[DFT (r2SCAN)] Y4As2PS in P2/m: phosphorus 3p band centre (filled states only, Fermi level at zero) = -3.16 eV, S 3p electron count per atom (filled states) = 4.7, sulfur 3p band centre (filled states only, Fermi level at zero) = -5.04 eV
[r2SCAN+rVV10] K6TaAs4 in P63mc: arsenic 4p band centre (filled states only, Fermi level at zero) = -1.23 eV
[r2SCAN+rVV10] Y4BiAs3 in P63/mmc: arsenic 4s band centre (filled states only, Fermi level at zero) = -10.72 eV, As 4p electron count per atom (filled states) = 4.0, arsenic 4p band centre (filled states only, Fermi level at zero) = -2.66 eV
[r2SCAN+rVV10] La5Sb2As2 in Cmce: antimony 5p band centre (filled states only, Fermi level at zero) = -2.42 eV, As 4s electron count per atom (filled states) = 1.5, arsenic 4s band centre (filled states only, Fermi level at zero) = -10.70 eV, As 4p electron count per atom (filled states) = 3.7, arsenic 4p band centre (filled states only, Fermi level at zero) = -2.81 eV
[r2SCAN+rVV10] LaBi3 in I4/mmm: bismuth 6p band centre (filled states only, Fermi level at zero) = -2.53 eV
[DFT (r2SCAN)] TlCu4Se3 in P4/mmm: selenium 4p band centre (filled states only, Fermi level at zero) = -3.76 eV
[r2SCAN+rVV10] SnTe2 in I4/mmm: tellurium 5p band centre (filled states only, Fermi level at zero) = -2.54 eV
[DFT (r2SCAN)] ZrTiCSb in P-6m2: antimony 5s band centre (filled states only, Fermi level at zero) = -9.95 eV, Sb 5p electron count per atom (filled states) = 3.5, antimony 5p band centre (filled states only, Fermi level at zero) = -3.56 eV
[r2SCAN+rVV10] In5Bi6 in Immm: bismuth 6p band centre (filled states only, Fermi level at zero) = -2.68 eV
[DFT (r2SCAN)] U6Fe16Si7C in Fm-3m: silicon 3p band centre (filled states only, Fermi level at zero) = -3.77 eV, C 2p electron count per atom (filled states) = 2.9, carbon 2p band centre (filled states only, Fermi level at zero) = -2.53 eV
[DFT (r2SCAN)] RbCoNbS3 in P21/m: sulfur 3p band centre (filled states only, Fermi level at zero) = -4.04 eV
[DFT (r2SCAN)] Tl2Mn2SnS6 in C2/m: tin 5s band centre (filled states only, Fermi level at zero) = -8.75 eV, Sn 5p electron count per atom (filled states) = 2.0, S 3p electron count per atom (filled states) = 4.7, sulfur 3p band centre (filled states only, Fermi level at zero) = -3.19 eV
[r2SCAN+rVV10] Au2SiTe3 in Imm2: tellurium 5p band centre (filled states only, Fermi level at zero) = -3.69 eV
[r2SCAN+rVV10] Ba2CaIn2Bi4 in C2/m: bismuth 6s band centre (filled states only, Fermi level at zero) = -11.15 eV, Bi 6p electron count per atom (filled states) = 4.0, bismuth 6p band centre (filled states only, Fermi level at zero) = -2.53 eV
[r2SCAN+rVV10] La6Sb3As2P in C2/m: phosphorus 3p band centre (filled states only, Fermi level at zero) = -1.90 eV
[DFT (r2SCAN)] La2YZrP4 in P2/m: phosphorus 3p band centre (filled states only, Fermi level at zero) = -2.75 eV